DFT results

Al7InP4As2Sb2 (Cm)
functional: PBE
remark: doubtful: it includes the strain energy of another functional's geometry
heat of formation: -0.39 eV atom⁻¹

Ru (Fm-3m, cubic), substitutional Co impurity, 1 in 27
functional: r2SCAN
substitution energy E_sub: 0.58 eV

ordered WSe1.5Te0.5 (Pmn21, orthorhombic)
functional: r2SCAN
remark: doubtful: it includes the strain energy of another functional's geometry
heat of formation: -0.47 eV atom⁻¹

ordered Zn0.75Cd0.25O (P-43m, cubic)
functional: AM05
heat of formation: -1.40 eV atom⁻¹

ordered Mg0.5Hg0.5Se0.5Te0.5 (R3m, rhombohedral), Sb incorporated on the Se sublattice, 1 in 7
functional: PBEsol
substitution energy E_sub: 2.22 eV

BiSbTe3, neutral missing Bi atom in a sheet, 20-atom cell
functional: LDA
remark: doubtful
E_vac − EF: 5.32 eV

CNNbW (P3m1, trigonal), (11-20) surface plane, 4.4 Å film
functional: PBEsol
E_vac − EF: 4.19 eV

cubic In2S4Zn
functional: PBE
hole effective mass mh* harmonically averaged over directions: 0.980 m_e